compound	symmetry	theory	remark	net moment [μB/atom]
monoclinic FeNbTe3	P2_1/m, no. 11	r²SCAN	-	0.0
tetragonal RbHoTe4	P4/nbm, no. 125	r2SCAN+U	4f moments left out	0.0
CaTi2N3	P-3m1	PBEsol	-	0.0
rhombohedral Ti3VS6	R-3, no. 148	r²SCAN	-	0.0
Ni3TeO6	R3	r²SCAN	the magnetic order is undecided	0.0
monoclinic Sc2Rh3Ge5	C2/c, no. 15	r²SCAN	-	0.0
trigonal In2MoO6	P321, no. 150	r2SCANh	-	0.0
RhAsS	P213	r²SCAN	-	0.0
FeAl2Se4	P-3m1	r2SCAN+rVV10	the magnetic order is undecided	0.0
tetragonal Y3Sn	P4_2/n, no. 86	r²SCAN	-	0.0
cubic Ga4GeS4	Pa-3, no. 205	HSE06	-	0.0
monoclinic sodium orthotellurate	P2_1/c, no. 14	r²SCAN	-	0.0